- Si vacancy defect near the (111) Si/SiO₂ interface, 0.7 Å into the Si from interface 2, at a site bonded to 1 O + 3 Si: HISS (remark: one site in one model; shallow levels aren't counted) stable charge state q for E_F = E_V (Si) 1 e, q(E_F = E_C), Si -1 e
- Ti replacing one Si atom near the interface of the Si₄O₅N₂/Si(001) stack after H addition, 3.1 Å into the Si from interface 1: HISS (remark: one site in one model; shallow levels aren't counted) stable charge state q for E_F = E_V (Si) 0.00 e, q(E_F = E_C), Si -1 e